DFT results

HISS predicts that a Pb substitutional on In in TiCu9In2 (space group R-3m) (1 in 8) has a D(E) averaged from about 0.4 eV below to about 0.4 eV above EF of 0.335 states/eV per atom. HSE06 predicts that an Ag substitutional on Au in Be12Au (space group I4/mmm) (1 in 4) has a D(E) averaged from about 0.4 eV below to about 0.4 eV above EF of 0.198 states/eV per atom. r²SCAN+D3(BJ) predicts that a neutral Ir-on-Zn antisite defect in Ca2Ir4ZnGa3 (space group P-4m2) (40-atom cell) has a D(E) averaged from about 0.4 eV below to about 0.4 eV above EF of 0.441 states/eV per atom. vdW-DF3-opt1 predicts that a neutral Y interstitial in Y3RhGa3Si2 (space group P31m) (27-atom cell) has a D(E) averaged from about 0.4 eV below to about 0.4 eV above EF of 0.406 states/eV per atom. PBEsol gives Sb substituting for Se in Sr2Fe3O3Se2 (space group Pbam) (1 in 8) a D(E) averaged from about 0.4 eV below to about 0.4 eV above EF of 0.570 states/eV per atom, a spin polarisation in the vicinity of the Fermi level of -41.20 %, a net spin magnetic moment per cell of 42.51 μ_B and a largest atomic spin magnetic moment of 3.115 μ_B. PBEsol predicts that a neutral Si interstitial in Ti8PdSi2Sb4 (space group C2) (30-atom cell) (remark: doubtful: it relaxed to a cell whose proportions differ from the given one's by over 8%) has a D(E) averaged from about 0.4 eV below to about 0.4 eV above EF of 0.748 states/eV per atom. rev-vdW-DF2 predicts that Zr4I8Br3Cl (space group Cm) has a D(E) averaged from about 0.4 eV below to about 0.4 eV above EF of 0.603 states/eV per atom and a ΔE_mix vs. Amm2 ZrI2Cl and Amm2 ZrI2Br of 0.169 meV atom⁻¹. r²SCAN gives a neutral Fr vacancy in Fr2MoCl6 (space group Fm-3m) (36-atom cell) (remark: doubtful: the cells may differ in a second way, such as a distortion that only some of them made, so their differences needn't come from the stated change) a D(E) averaged from about 0.4 eV below to about 0.4 eV above EF of 0.357 states/eV per atom. r²SCAN gives a Mo substitutional on Mn (8-fold site) in MnFe5Ge3 (space group P-31m) (1 in 4) a D(E) averaged from about 0.4 eV below to about 0.4 eV above EF of 0.650 states/eV per atom, a spin polarisation in the vicinity of the Fermi level of -44.82 %, a net spin magnetic moment per cell of 55.79 μ_B and a largest atomic spin magnetic moment of 3.313 μ_B. optPBE-vdW predicts that neutral interstitial O in NbSn5 (space group Pmma) (24-atom cell) has a D(E) averaged from about 0.4 eV below to about 0.4 eV above EF of 0.471 states/eV per atom. r²SCAN gives an Au substitutional on Zn (next to 2 Sc, 2 Y and 10 Zn) in YScZn6 (space group P4/mmm) (1 in 24) a D(E) averaged from about 0.4 eV below to about 0.4 eV above EF of 0.264 states/eV per atom. PBEsol gives a Pd substitutional on Co (next to 8 Si) in VCo3Si5 (space group I-4m2) (1 in 12) a D(E) averaged from about 0.4 eV below to about 0.4 eV above EF of 0.318 states/eV per atom. HSE12s predicts that Ti4Mo4C3N5 (space group P3m1) has a D(E) averaged from about 0.4 eV below to about 0.4 eV above EF of 0.373 states/eV per atom. r²SCAN+rVV10 gives a Mn substitutional on Fe in FeNi2W (space group P4/mmm) (25% Mn) a D(E) averaged from about 0.4 eV below to about 0.4 eV above EF of 0.778 states/eV per atom. GAM predicts that HfZr2ZnP (space group Cmc21) (remark: doubtful: it relaxed to a cell whose proportions differ from the given one's by over 8%) has a D(E) averaged from about 0.4 eV below to about 0.4 eV above EF of 0.690 states/eV per atom and a ΔE_mix vs. Cmcm Zr3ZnP and Cmcm Hf3ZnP of -3.726 meV atom⁻¹. r²SCAN+SOC gives a Re substitutional on Ti in Ti2Ag (space group I4/mmm) (1 in 18) a D(E) averaged from about 0.4 eV below to about 0.4 eV above EF of 0.835 states/eV per atom. r²SCAN+D3(BJ) predicts that a neutral Ti-on-Zn antisite defect in Ti4Zn (space group I4/mmm) (25-atom cell) has a D(E) averaged from about 0.4 eV below to about 0.4 eV above EF of 1.232 states/eV per atom. r²SCAN+D3(BJ)-ATM predicts that Zr10Mo10B2C13 (space group P1) (middle pair) has a D(E) averaged from about 0.4 eV below to about 0.4 eV above EF of 0.431 states/eV per atom. r²SCAN+rVV10 predicts that Mn substituting for Ti in TiTa2Nb5C4 (space group P3m1) (1 in 4) has a D(E) averaged from about 0.4 eV below to about 0.4 eV above EF of 0.430 states/eV per atom, a spin polarisation in the vicinity of the Fermi level of 0.31 %, a net spin magnetic moment per cell of 1.604 μ_B and a largest atomic spin magnetic moment of 3.064 μ_B. SOGGA gives Cu4Al3 (space group R3) a D(E) averaged from about 0.4 eV below to about 0.4 eV above EF of 0.282 states/eV per atom. vdW-DF-cx predicts that a Ru substitutional on Ir in LaIrO4 (space group P21/c) (1 in 4) has a D(E) averaged from about 0.4 eV below to about 0.4 eV above EF of 0.661 states/eV per atom, a spin polarisation in the vicinity of the Fermi level of 3.76 %, a net spin magnetic moment per cell of 1.194 μ_B and a largest atomic spin magnetic moment of 0.903 μ_B. PBEsol predicts that a substitutional Zr atom in β-Co (1 in 27) has a D(E) averaged from about 0.4 eV below to about 0.4 eV above EF of 1.144 states/eV per atom, a spin polarisation in the vicinity of the Fermi level of -59.51 % and a largest atomic spin magnetic moment of 1.680 μ_B. r²SCAN predicts that Pt4Pd4Bi (space group I4/mmm) has a D(E) averaged from about 0.4 eV below to about 0.4 eV above EF of 0.945 states/eV per atom. r²SCAN+SOC predicts that CaYPt4In2 (space group P-6m2) has a D(E) averaged from about 0.4 eV below to about 0.4 eV above EF of 0.426 states/eV per atom.